DFT results

At the LDA level, C₇H₉NO₂Se in P1 (+2.4% uniaxial strain along [001]) shows a calculated energy band gap of 4.01 eV. At the HSE06 level, Sr₆AsP₂At₃ in C2/m shows a calculated energy band gap of 2.25 eV. At the HSE06+D3(BJ) level, Ag2TeCl6 in R-3 (R3 order with 67% unlike pairs) shows a calculated energy band gap of 3.47 eV. According to r2SCAN, NiBa₃O₄ in R-3c (+1% biaxial strain in the (0001) plane) has a calculated energy band gap of 1.02 eV. At the SCAN level, Si₂C₃ in Imm2 (at 2 GPa) shows a calculated energy band gap of 0.00 eV. At the PBEsol+D3(BJ) level, Sr3Sb2O8 in R-3m shows a calculated energy band gap of 2.70 eV. According to HSEsol, Ta6AlGaP in P-6 has a calculated energy band gap of 0.00 eV. According to HSE06, ordered Sr₀.₅Ca₀.₅Mg₂Al₂N₄ in P1 has a calculated energy band gap of 3.52 eV. According to BEEF-vdW, InGa₂Ag₃SeS₅ in P1 has a calculated energy band gap of 0.89 eV. According to vdW-DF-cx, VSe2 in R3m (at 0.5 GPa) has a calculated energy band gap of 0.00 eV. According to HSE06+D3, GeF₄ in C2/c (+2% biaxial strain in the (010) plane) has a calculated energy band gap of 8.33 eV. At the HSE06 level, TlSbF₆ in R-3m (started as R-3m) shows a calculated energy band gap of 5.97 eV. At the HSE06 level, MoSnTe4 in Cmc21 (on the lattice of ZrSnTe4) shows a calculated energy band gap of 0.00 eV. At the LDA level, C2Cl16Si6 in P-1 (at 3 GPa) shows a calculated energy band gap of 4.12 eV. At the HSE06 level, YBO₃ in R-3c shows a calculated energy band gap of 7.08 eV. According to PBEsol+DMFT, Ga₂Ru₄MnMg in P4/mmm (P4/mmm order with 100% unlike pairs) has a calculated energy band gap of 0.00 eV. At the PBEsol+DMFT level, MnNiSb2 in P-3m1 (remark: not the ground state) shows a calculated energy band gap of 0.00 eV. According to LDA, post-perovskite PtCaO₃ (+0.75% shear strain between [100] and [010]) has a calculated energy band gap of 1.02 eV. According to BEEF-vdW, GaCo₃Hf₂ in R-3m has a calculated energy band gap of 0.00 eV. At the HSE12s level, ZrS in P4/nmm shows a calculated energy band gap of 0.00 eV. In experiments on ZrS (NaCl type, Fm-3m), the band gap is 0 eV (a metal, no gap). At the PBEsol level, MgZn5Se2Te4 in P3m1 (+2.4% biaxial strain in the (0001) plane, other dimensions held) shows a calculated energy band gap of 0.72 eV. At the AK13 level, ordered Sc₀.₂₅In₀.₅Al₀.₂₅N in P4/mmm shows a calculated energy band gap of 1.35 eV. At the BEEF-vdW level, Fe2Co2Ni3 in Cmmm shows a calculated energy band gap of 0.00 eV. At the HSE06 level, AlB2-type MoB₂ (+1% uniaxial strain along [1-100]) shows a calculated energy band gap of 0.00 eV. Measurements on unstrained MoB2 (hexagonal, P6/mmm) find a band gap of 0 eV (metallic, no gap).